First-principles data

compound & symmetry & system & theory & remark & ΔE_sub [eV] \\
\hline
rhombohedral InGaSSe & R3m, #160 & zinc replacing indium (Zn(In)), 1-in-7 replacement & LDA & doubtful: it includes the strain energy of another functional's geometry & 0.4 \\
MoSnSi & P3212 & Al substituting for Sn, 1 in 9 & RPBE & doubtful: it includes the strain energy of another functional's geometry & -1.6 \\